Calculated properties

r2SCAN+rVV10 gives Mn3N (P6322) a net magnetization of 0.00 μ_B/atom.
DFT-PBEsol gives MoNbB (Cmcm) a mean atomic volume of 12.6 Å³/atom.
DFT-HSE06 gives Cu₁₆YLa₇O₃₂ (C2) (remark: the magnetic order is undecided) a net magnetization of 0.00 μ_B/atom.
DFT-r2SCAN gives BiCsO₂ (C2/c) an ε_∞ (r2SCAN) of 3.62.